aqueous cleavage of the Si-H bond of SiH(NH2)2-H (a cluster model of hydrogen-rich nitride or polysilazane) by water, neat H₂O, associative path, 3 added explicit H₂O; ωB97M-V/SMD//B3LYP-D4 (remark: this method missed its lab check); Gibbs free energy of the reactant complex relative to the separated reactants at 25 °C 16.4 kJ/mol; first transition-state free energy with respect to infinitely separated reactants (silicon–oxygen bond formation and hydrogen transfer, 25 °C) 71.2 kJ/mol; free-energy difference at 25 °C (first intermediate, an adduct, minus separated reactants) 53.8 kJ/mol; relative free energy at 25 °C of the adduct formed as the second intermediate, with the sum of the isolated reactants set to zero -11.6 kJ/mol; ΔG(TS3, 2 H transfers) vs. separated reactants at 25 °C 22.3 kJ/mol; Gibbs energy of the third reaction intermediate (adduct) minus the summed Gibbs energies of the individual reactants at 25 °C -28.9 kJ/mol
uncovered (110) face of tungsten, adsorbed product of the step W(CO)5* → W(CO)4* + CO* (earlier: W(CO)6 dissociates at its bond to CO), coverage = 0.88/nm2; r²SCAN on r²SCAN+rVV10 geometries (remark: the product may have lower forms); work function with the adsorbate present 5.39 eV
osmium monosilicide (#221), free-standing (110) nanofilm (thickness 0.42 nm), number of atomic layers: 2, T: 300 K, transport axis: [001]; RPBE on rescaled r²SCAN geometries (remark: not checked against measurements); ballistic conductance per unit width at E − EF = -0.2 eV 6.10 G₀/nm; ballistic conductance per unit width at E − EF = -0.1 eV 5.81 G₀/nm; ballistic conductance per unit width at E − EF = +0.1 eV 6.05 G₀/nm; ballistic conductance per unit width at E − EF = +0.2 eV 6.06 G₀/nm
ordered GeSe₀.₂₅S₀.₇₅ (#2), substitutional In impurity at the Ge site, ordered-alloy cell, site 2i, S coordination number 3, mean interatomic distance to these S atoms 2.44 Å; r²SCAN+rVV10 with HSE06 band edges (remark: this method missed its lab check on levels); no-phonon line energy for electron trapping by the defect in charge state 0 1.01 eV; lattice relaxation energy for electron capture by the 0 charge state 0.23 eV; mean phonon energy ħω for electron capture at q = 0 26 meV; lower bound to the Huang-Rhys S factor for electron capture at a centre in charge state 0 8.6; classical barrier height Eb for radiationless electron capture at defect charge 0 0.67 eV; emission bandwidth at room temperature for electron capture by a center of charge 0 0.27 eV
otherwise unpassivated GaN(101̄0) surface, reaction N2H4(g) + CH3* → N2H3* + CH4(g) (exchange with a surface group; the molecule's H atom bonds to the surface group's C atom, and the rest of the molecule stays on the surface) at a surface Ga atom, next to an H-covered N atom, in-plane cell area 1.32 nm²; rev-vdW-DF2//r²SCAN+rVV10 (remark: not checked against measurements); pre-reaction adsorption energy, negative when bound -2.00 eV; E_rxn (separated products vs. separated reactants) -0.71 eV; reaction energy from separated reactants to adsorbed products, before desorption -0.91 eV; desorption energy of the gaseous product 0.21 eV
unpassivated clean InAs(110) surface, neutral Si atom on As's site, 1.57 nm² simulation cell; HSE06-D3(BJ)//r²SCAN+rVV10 (remark: r2SCAN+rVV10 missed its lab check; its electronic state is in doubt); segregation energy from the sixth atomic layer to the top atomic layer, negative if favourable -0.32 eV; segregation energy from the 6th to the 2nd atomic layer, negative if favorable -0.08 eV; segregation energy from the sixth atomic layer to the third atomic layer, negative if favourable -0.01 eV; energy of the atom in the fourth layer relative to the sixth layer -0.03 eV
cubic Sc2O3 (Ia-3), Zr on Sc's site next to interstitial H, in its lowest form at each charge; DFT-HSE06 (remark: the pair may not be bound; not checked against measurements); lowest of the three principal elastic dipole components, charge -2, Fermi level pinned to the VBM (positive = lattice dilation) 9.5 eV; intermediate principal component of the defect elastic dipole in charge state -2, Fermi energy at the valence-band maximum, positive for a defect that expands the host 11.5 eV; maximum eigenvalue of the elastic dipole tensor Pij for q = -2 and EF = E_VBM (positive = expansive) 13.9 eV
bare β-Ga2O3(010), O atom (bonded to C, and to Ga of the surface; O-C 1.17 Å, O-surface Ga 2.17 Å) of intact adsorbed Mo(CO)6, coverage 0.73 per nm²; r²SCAN on r²SCAN+rVV10 geometries (remark: the surface is metastable, as it has a lower form); net Bader charge of the oxygen atom in the ground state -1.19 e; Q_Bader of O (final state, incl. core-hole charge) -0.73 e; change in adsorbate Bader electron population from the ground state to the core-hole state (overestimates electron transfer) 0.25
an intermediate of the gas-phase insertion RhCl3 + SiHCl → Rh(SiHCl2)Cl2, singlet, with both the old and the new bonds; ωB97M-V//ωB97X-D3(BJ) (remark: not checked against measurements; a ground state's spin is unsure); relative enthalpy at 298 K (vs. separated reactants) -372.0 kJ/mol
In-Ga-Zn oxide (amorphous, 3:1:2 metal atomic ratio), O atom (of a hydroxyl; neighbours Zn at 1.92 Å (which has 4 O), In at 2.18 Å (7 O), In at 2.57 Å (6 O); H at 0.993 Å; 0.99 Å from the defect) at an O vacancy holding two H (charge +2; as one H on metal and a hydroxyl; the missing O was bonded to 1 In and 2 Zn; nearest metals Zn at 1.9 Å, Zn at 2.0 Å, In at 2.1 Å, In at 3.3 Å and Ga at 3.4 Å); r²SCAN ΔSCF (remark: a learned potential made the glass; without the cell's charged background, about 0.2 eV higher per unit of positive charge); O 1s core-level binding energy shift relative to the O average in the defect-free film 1.26 eV
uncovered (111) face of iridium, loss peak (mostly the symmetric C-H stretch of CH3 bonded to C) in the infrared difference spectrum (after less before, reacting groups only, field normal to the surface, 20 cm-1 line width) of the step ZnEt* → Zn* + Et* (earlier: ZnEt2 dissociates at its bond to Et), slab model with a cell area of 1.0 nm²; r²SCAN+rVV10 (remark: such values missed their lab check in r2SCAN+rVV10; noisy force constants; the product may have lower forms); harm. freq. 2986 cm^-1
a-Ga-Zn-O (cation ratio Ga:Zn = 5:1), Ga atom (bonded to 5 O; 3.49 Å from the defect) at an O vacancy holding one H (charge +1; as H on metal; the missing O was bonded to 3 Ga and 1 Zn; nearest metals Ga at 1.7 Å, Ga at 2.1 Å, Ga at 2.3 Å, Zn at 2.8 Å and Ga at 3.5 Å); HSE06 on r²SCAN geometries (remark: such values missed their lab check; a learned potential made the glass); ⁷¹Ga quadrupole coupling C_Q (eQV_zz/h) -13.2 MHz